Simulation summary

We ran PBE on orthorhombic Ti3Nb3Sn2 (No. 20) and found that its magnetization M is 0.0 μB per atom.

We ran r²SCAN on orthorhombic LuCoB4 (No. 65) and found that its magnetization M is 0.0 μB per atom.

We ran PBE on ilmenite FeTiO3 (No. 148) and found that its magnetization M is 0.8 μB per atom.

When rhombohedral Cs5Lu3Cr2S10 (No. 166) is calculated with r2SCAN+rVV10 (remark: the magnetic order is undecided), the magnetization M is 0.3 μB per atom.